With r2SCAN ΔSCF on r2SCAN+rVV10 geometries, we obtain for a surface Ta atom (bonded to 5 N, and to Co of the adsorbate; 0.6 Å below the adsorbate-free surface's top heavy atom; one of 2 alike) beside intact adsorbed CoCp2 on clean c-TaN(100) with a distorted structure (coverage 0.65 per nm²) (remark: its lab check passed, but had no case like this; the thin slab distorts; the surface is metastable, as it has a lower form; partly dissociated, with a bond stretched by over 18%; the slab is probably too thin, so it may be 0.4 eV off) a core-level Ta 4f7/2 binding-energy shift (relative to the substrate's own line) of -0.18 eV, an initial-state part of the Ta 4f7/2 shift (relative to the substrate's own line) of -0.30 eV and a final-state (screening) part of the Ta 4f7/2 shift (relative to the substrate's own line) of 0.12 eV.